gas-phase reaction PMe2(iBu) → PMe2 + iBu by r²SCAN-D4//PBE0-D3(BJ) => bond dissociation enthalpy at 298 K 269.8 kJ/mol
the gas-phase reaction RhCp(cod) → RhCp + cod, cod: 1,5-cyclooctadiene by PBE0-D3(BJ) (remark: not checked against measurements) => bond dissociation enthalpy at 298 K 353.8 kJ/mol, reaction entropy at 298 K and 1 bar 203 J/(mol K)
the gas-phase reaction Bi(nPr)3 → Bi(nPr)2 + nPr by ωB97M(2)//PBE0-D3(BJ) (remark: not checked against measurements) => bond dissociation enthalpy at 298 K 210.1 kJ/mol
gas-phase reaction Be(NEtMe)2 → Be(NEtMe) + NEtMe by ωB97M(2)//PBE0-D3(BJ) (remark: not checked against measurements) => bond dissociation enthalpy at 298 K 428.8 kJ/mol
gas-phase reaction BiCl2(OtBu) → BiCl2 + OtBu by CCSD(T)//PBE0-D3(BJ) (remark: not checked against measurements) => bond dissociation enthalpy at 298 K 264.3 kJ/mol
gas-phase reaction ScCl3(C2H4) → ScCl3 + C2H4 by ωB97M(2)//PBE0-D3(BJ) (remark: not checked against measurements) => bond dissociation enthalpy at 298 K 81.7 kJ/mol
gas-phase reaction Si(GeH3)F3 → SiF3 + GeH3 by r²SCAN-D4//PBE0-D3(BJ) => bond dissociation enthalpy at 298 K 310.3 kJ/mol
gas-phase reaction TaCl4I → TaCl3I + Cl by PBE0-D3(BJ) => bond dissociation enthalpy at 298 K 347.3 kJ/mol, reaction entropy at 298 K and 1 bar 150 J/(mol K)
the gas-phase reaction SeF2 → SeF + F by CCSD(T)//PBE0-D3(BJ) => bond dissociation enthalpy at 298 K 340.4 kJ/mol
gas-phase reaction Ti(NH2)3(NMe2) → Ti(NH2)2(NMe2) + NH2 by ωB97M-V//PBE0-D3(BJ) (remark: not checked against measurements) => bond dissociation enthalpy at 298 K 350.3 kJ/mol, Gibbs energy of reaction at 298 K and 1 bar 303 kJ/mol, Gibbs energy of reaction at 500 K and 1 bar 270 kJ/mol, Gibbs energy of reaction at 700 K and 1 bar 239 kJ/mol
gas-phase reaction TiCp(NMe2)3 → Ti(NMe2)3 + Cp by PBE0-D3(BJ) (remark: not checked against measurements) => bond dissociation enthalpy at 298 K 323.5 kJ/mol, reaction entropy at 298 K and 1 bar 217 J/(mol K)
gas-phase reaction ZrBr(NMe2)3 → ZrBr(NMe2)2 + NMe2 by r²SCAN-D4//PBE0-D3(BJ) (remark: not checked against measurements) => bond dissociation enthalpy at 298 K 355.3 kJ/mol
gas-phase reaction MnCp(CO)2(py) → MnCp(CO)2 + pyridine, py: pyridine by CCSD(T)//PBE0-D3(BJ) (remark: a ground state's spin is unsure) => bond dissociation enthalpy at 298 K 161.3 kJ/mol
gas-phase reaction Pb(NMe2)2 → Pb(NMe2) + NMe2 by ωB97M(2)//PBE0-D3(BJ) (remark: not checked against measurements) => bond dissociation enthalpy at 298 K 197.8 kJ/mol
gas-phase reaction CoCp(cod) → Co(cod) + Cp, cod: 1,5-cyclooctadiene by CCSD(T)//PBE0-D3(BJ) (remark: not checked against measurements; the program warned about an electronic state) => bond dissociation enthalpy at 298 K 485.7 kJ/mol
gas-phase reaction Cr(C2H4)(CO)5 → Cr(C2H4)(CO)4 + CO by PBE0-D3(BJ) (remark: this method missed its lab check) => bond dissociation enthalpy at 298 K 143.6 kJ/mol, reaction entropy at 298 K and 1 bar 163 J/(mol K)
gas-phase reaction NbCl4(OtBu) → NbCl4 + OtBu by CCSD(T)//PBE0-D3(BJ) (remark: not checked against measurements) => bond dissociation enthalpy at 298 K 346.1 kJ/mol
gas-phase reaction BHBr2 → BHBr + Br by CCSD(T)//PBE0-D3(BJ) (remark: not checked against measurements) => bond dissociation enthalpy at 298 K 427.2 kJ/mol
gas-phase reaction ZrMe(NMe2)3 → ZrMe(NMe2)2 + NMe2 by PBE0-D3(BJ) (remark: not checked against measurements) => bond dissociation enthalpy at 298 K 361.6 kJ/mol, reaction entropy at 298 K and 1 bar 201 J/(mol K)
gas-phase reaction Sn(NMe2)3 → Sn(NMe2)2 + NMe2 by ωB97M(2)//PBE0-D3(BJ) (remark: not checked against measurements) => bond dissociation enthalpy at 298 K 80.4 kJ/mol
the gas-phase reaction SiMe(NH2)3 → SiMe(NH2)2 + NH2 by ωB97M-V//PBE0-D3(BJ) (remark: not checked against measurements) => bond dissociation enthalpy at 298 K 474.5 kJ/mol, Gibbs energy of reaction at 298 K and 1 bar 420 kJ/mol, Gibbs energy of reaction at 500 K and 1 bar 383 kJ/mol, Gibbs energy of reaction at 700 K and 1 bar 348 kJ/mol
gas-phase reaction HfCl3(OPh) → HfCl3 + OPh by ωB97M(2)//PBE0-D3(BJ) (remark: not checked against measurements) => bond dissociation enthalpy at 298 K 444.2 kJ/mol
the gas-phase reaction BiH2(NMe2) → BiH2 + NMe2 by PBE0-D3(BJ) (remark: not checked against measurements) => bond dissociation enthalpy at 298 K 155.9 kJ/mol, reaction entropy at 298 K and 1 bar 168 J/(mol K)
the gas-phase reaction AsMe → As + Me by PBE0-D3(BJ) => bond dissociation enthalpy at 298 K 239.3 kJ/mol, reaction entropy at 298 K and 1 bar 113 J/(mol K)
gas-phase reaction BiBr → Bi + Br by PBE0-D3(BJ) (remark: not checked against measurements; spin-orbit coupling is treated only roughly) => bond dissociation enthalpy at 298 K 257.6 kJ/mol, reaction entropy at 298 K and 1 bar 96 J/(mol K)
the gas-phase reaction GaMe3(CO) → GaMe3 + CO by PBE0-D3(BJ) (remark: this method missed its lab check) => bond dissociation enthalpy at 298 K 18.6 kJ/mol, reaction entropy at 298 K and 1 bar 131 J/(mol K)
gas-phase reaction BMe2(SiH3) → BMe2 + SiH3 by ωB97M-V//PBE0-D3(BJ) (remark: not checked against measurements) => bond dissociation enthalpy at 298 K 357.6 kJ/mol, Gibbs energy of reaction at 298 K and 1 bar 312 kJ/mol, Gibbs energy of reaction at 500 K and 1 bar 280 kJ/mol, Gibbs energy of reaction at 700 K and 1 bar 249 kJ/mol
the gas-phase reaction In(NEt2)3 → In(NEt2)2 + NEt2 by CCSD(T)//PBE0-D3(BJ) (remark: not checked against measurements) => bond dissociation enthalpy at 298 K 238.9 kJ/mol
gas-phase reaction Se(NH2)2 → Se(NH2) + NH2 by CCSD(T)//PBE0-D3(BJ) (remark: not checked against measurements) => bond dissociation enthalpy at 298 K 230.5 kJ/mol
the gas-phase reaction Zr(NH2)3(NMe2) → Zr(NH2)2(NMe2) + NH2 by r²SCAN-D4//PBE0-D3(BJ) (remark: not checked against measurements) => bond dissociation enthalpy at 298 K 390.1 kJ/mol
gas-phase reaction Rh(acac)(C2H4)2 → Rh(acac)(C2H4) + C2H4, acac: acetylacetonato by r²SCAN-D4//PBE0-D3(BJ) (remark: not checked against measurements) => bond dissociation enthalpy at 298 K 190.0 kJ/mol
gas-phase reaction SiH3Me → SiH2Me + H by ωB97M(2)//PBE0-D3(BJ) => bond dissociation enthalpy at 298 K 389.9 kJ/mol